Q: What does r2SCAN+rVV10 give for non-polar orthorhombic (Pbcn) HfO2 with Yb on 6.25% of the cation sites and compensating vacancies on 1.56% of the O sites (stress-free, one quasi-random Hf30Yb2O63 cell)?
A: The effective coordination number of Yb is 5.4, the mean bond length around Yb is 2.200 Å, the effective coordination number of Hf is 5.8, the mean bond length around Hf is 2.080 Å, the effective coordination number of O is 2.9 and the mean bond length around O is 2.085 Å.

Task: estimate the RPBE result for diffusion of the Al self-interstitial along the Σ7 (321)[-111] symmetric tilt grain boundary in CsCl-type RuAl (remark: not checked against measurements).
Answer: migration barrier E$_m$, [$\bar{1}$11] direction 0.95 eV